First-principles data

formula & symmetry & case & method & remark & result \\
\hline
diamond-cubic Ge & Fd-3m & W on Ge's site, at the measured lattice, charge 0, spin 1, about Td symmetry & PBEsol on HSE06 geometries & - & sum of Ge atomic spin populations 0.51 electrons; sum of W atomic spin populations 1.49 electrons \\
zinc blende Si0.5Ge0.5 & - & silicon-site vacancy neighboring a tin-for-germanium substitution, chemically ordered alloy, net charge 0, total spin 1, point group approx. C3v & DFT-HSE06 & the ground state is unsure; probably depends on the cell's size & sum of Ge atomic spin populations 1.25 electrons; sum of Si atomic spin populations 0.76 electrons; sum of Sn atomic spin populations -0.02 electrons \\
argutite (germanium(IV) oxide) & - & vanadium-for-germanium substitution, charge 0, spin 1/2, about D2h symmetry & DD-PBE0 on HSE06 geometries & - & sum of Ge atomic spin populations 0.03 electrons; sum of O atomic spin populations -0.01 electrons; sum of V atomic spin populations 0.98 electrons \\